Calculated properties

- Mg3HfZr12 (P4/mmm): r²SCAN electric field gradient V_zz at Hf -7.50 ×10²¹ V/m², EFG asymmetry parameter η at the Hf site 0.00, Hf quadrupolar coupling constant C_Q (absolute value) 611 MHz, highest nuclear quadrupole resonance frequency of hafnium 131 MHz
- ZnAu₄Sr (C2/m, no. 12): r²SCAN Au 5d PDOS per atom integrated over occupied states 9.8, DOS-weighted average of E − E_F over occupied Au 5d states -4.50 eV, Zn 3d PDOS per atom integrated over occupied states 10, DOS-weighted average of E − E_F over occupied Zn 3d states -7.61 eV
- TiAgCsO₃ (C2/c, no. 15): r²SCAN+SOC magnitude of the valence-band spin splitting 0.00 meV, spin-splitting coefficient α_VB 0.00 eV Å, conduction-band spin splitting Δ_c 0.00 meV, coefficient α of the linear-in-k spin splitting in the conduction band 0.00 eV Å
- Zn₂AgPdSc₄ (R3̄m, no. 166): r²SCAN interband contribution to ε_2 at 3 eV 9.0, interband contribution to ε_2 at 5 eV 9.1
- InCa (I4/mmm, no. 139): r²SCAN shear modulus G 23.9 GPa, Young's modulus 59.2 GPa, lateral contraction ratio ν 0.24, density 4.55 g/cm³, incompressibility K 38.0 GPa, universal elastic anisotropy index 0.68
- TiNbPdAu (P4mm): r²SCAN calculated electronic band gap E_g with SOC included 0.00 eV
- ordered Cs₃AuI₁.₅Br₀.₅ (C2/m, no. 12): r²SCAN+rVV10 volume per atom 51.1 Å³/atom
- AgRhK₂H₆ (P3̄m1, no. 164): HSE06 calculated minimum vertical gap between the valence and conduction bands 3.17 eV, calculated electronic band gap E_g with SOC included 3.13 eV
- Rb3PaF8 (I4/mmm): r²SCAN electric field gradient V_zz at Pa 0.083 ×10²¹ V/m², EFG asymmetry parameter η at the Pa site 0.00, electric field gradient V_zz at F 5.05 ×10²¹ V/m², EFG asymmetry parameter η at the F site 0.04
- Fe₃CrAs₄ (Pm, no. 6): r²SCAN As 4p PDOS per atom integrated over occupied states 3.7, DOS-weighted average of E − E_F over occupied As 4p states -4.15 eV
- ordered Ba₀.₅Ca₀.₅Mg₃ (Amm2, no. 38): r²SCAN ΔE_f 0.02 eV atom⁻¹
- Ga₂In₅Mg₅ (C2/m, no. 12): r²SCAN single-crystal elastic constant C11 60.6 GPa, single-crystal elastic constant C12 40.9 GPa, single-crystal elastic constant C13 40.1 GPa, single-crystal elastic constant C22 74.6 GPa, single-crystal elastic constant C23 34.3 GPa, single-crystal elastic constant C33 72.6 GPa
- CsRbNiCl4 (P21/m): r²SCAN+U+rVV10 Cs 5p PDOS per atom integrated over occupied states 6.0, centroid of the occupied Cs 5p PDOS (E_VBM = 0) -6.23 eV, Rb 4p PDOS per atom integrated over occupied states 6.0, centroid of the occupied Rb 4p PDOS (E_VBM = 0) -8.78 eV, Ni 3d PDOS per atom integrated over occupied states 8.2, centroid of the occupied Ni 3d PDOS (E_VBM = 0) -3.18 eV
- V2O3(SO4)2 (P21/c): r²SCAN energy above the convex hull 0.0 meV atom⁻¹, atomization energy per atom 4.96 eV atom⁻¹, density 2.77 g/cm³
- VZrMg₁₄ (Amm2, no. 38): r²SCAN maximum spin moment within an atomic sphere 2.94 μB
- U₃LiK₃S₈ (R3̄m, no. 166): r²SCAN+rVV10 m*_DOS (electrons) 6.9 mₑ, N_c at 300 K 4.5e+20 cm⁻³, separation between the lowest conduction band and the next one of the same spin 0.01 eV, absolute energy difference between the majority- and minority-spin conduction band edges 0.89 eV, hole effective mass m_h* 7.3 mₑ, effective hole mass for density of states calculations 8.1 mₑ
- FeZnBi₂O₆ (P4mm, no. 99): r²SCAN+U Bi 6s partial density of states at the Fermi level per eV per Bi atom 0.036, Bi 6p partial density of states at the Fermi level per eV per Bi atom 0.005, Zn 3d partial density of states at the Fermi level per eV per Zn atom 0.011, Fe 3d partial density of states at the Fermi level per eV per Fe atom 0.042, O 2p partial density of states at the Fermi level per eV per O atom 0.082
- Ru₄Sc₅Ge (P4/mmm, no. 123): r²SCAN CIELAB lightness L* 73, a* coordinate in CIELAB color space -2, CIELAB b* 4, CIE 1976 a,b chroma 4
- MoTi₄C₅ (R3̄m, no. 166): r²SCAN electric field gradient V_zz at Mo -5.16 ×10²¹ V/m², EFG asymmetry parameter η at the Mo site 0.00, Mo quadrupolar coupling constant C_Q (absolute value) 2.74 MHz, highest nuclear quadrupole resonance frequency of molybdenum 0.823 MHz
- C13H13ClN4O6 (P-1): r²SCAN+rVV10 shortest H–O distance 0.99 Å, shortest H–N distance 1.04 Å, shortest C–H distance 1.08 Å, shortest C–N distance 1.27 Å, shortest C–C distance 1.38 Å, shortest C–O distance 1.38 Å
- Cu₃Ba₂O₆ (P2/m, no. 10): r²SCAN shifted to the HSE06 gap principal refractive index at 589 nm (axis inclined 5° to c) 2.19, refractive index at 589 nm for light polarized along b 1.96, n (λ = 589 nm, E nearly ⊥ bc) 4.89
- Li6Ru2O7 (P-1): r²SCAN volume per atom 9.3 Å³/atom
- Ag₃Ba₅ (I4/mcm, no. 140): r²SCAN net magnetization 0.04 Bohr magnetons per atom
- C₄H₁₈Cl₂CuN₁₀O₂ (P1̄, no. 2): r²SCAN+rVV10 shifted to the HSE06 gap static index of refraction (electronic only) 1.64, ε_inf 2.68, index of refraction at 589 nm 1.66, long-wavelength Δn 0.224, 589 nm birefringence 0.237, Abbe's number 54